DFT results

According to r²SCAN, Ba6S8Sn (Fm-3m) has a frequency of the lowest Γ-point optical mode (negative values denote imaginary frequencies) of 50.26 cm-1, a relative permittivity ε_r (electronic contribution, averaged over directions) of 4.377, an orientationally averaged refractive index in the long-wavelength limit of 2.092 and a signed birefringence (n_ε − n_ω) of 0.000.
According to HSE06, FLaPbS2 (P4/nmm) has a frequency of the lowest Γ-point optical mode (negative values denote imaginary frequencies) of -38.24 cm-1.
At the rVV10 level, MgTe4Y2 (R-3m) shows a frequency of the lowest Γ-point optical mode (negative values denote imaginary frequencies) of 31.05 cm-1.
At the HSE06 level, TiWZn4 (P4/mmm) shows a frequency of the lowest Γ-point optical mode (negative values denote imaginary frequencies) of 69.72 cm-1.
At the SOGGA level, AgGdO (P4/nmm) shows a frequency of the lowest Γ-point optical mode (negative values denote imaginary frequencies) of 46.33 cm-1.
At the r²SCAN level, AgAuBa4Mg2Sn4 (Imm2) shows a frequency of the lowest Γ-point optical mode (negative values denote imaginary frequencies) of 42.90 cm-1.
According to PET-MAD-S 1.6 (machine-learned potential), Ag2Cl6SnSr (R3) has a frequency of the lowest Γ-point optical mode (negative values denote imaginary frequencies) of 40.52 cm-1.
According to PBEsol, Al3Cu4Ir (P3m1) has a frequency of the lowest Γ-point optical mode (negative values denote imaginary frequencies) of 42.66 cm-1, a basal-plane ρ_e-ph at 300 K of 15.42 uOhm cm, a phonon-limited resistivity along the c axis at 300 K of 16.79 uOhm cm, a λ_ep of 0.346 and a conduction-electron mean free path at 300 K of 8.860 nm.